DFT results

1. Sc3Ni2Ir in P-3m1, (01-13) surface: r2SCAN+rVV10 surface energy 1.84 J m⁻²
2. Ni3Hf2Si in R-3m, #166, (10-11) surface plane, non-spin-polarized: r2SCAN meta-GGA surface energy 2.22 J m⁻²
3. Pb2PdK6 in R-3m, #166, (0001) surface plane: r2SCAN meta-GGA surface energy 0.18 J m⁻²
4. Ti5Si2Sb in I4/mcm, #140, (001) surface plane: DFT (PBEsol) surface energy 1.77 J m⁻²
5. CuGe12Si16P3 in P1, #1, (010) surface plane: r2SCAN meta-GGA surface energy 1.20 J m⁻²
6. Cu3Mg2Si in P6_3/mmc, #194, (10-12) surface plane: r2SCAN meta-GGA surface energy 1.33 J m⁻²
7. La4SnO8 in C2/m, (31-1) surface: r2SCAN+U+rVV10 (remark: perhaps lowered by a distortion) surface energy 0.94 J m⁻²
8. Zn6Ag6Mg in R-3, #148, (11-20) surface plane: r2SCAN meta-GGA surface energy 0.96 J m⁻²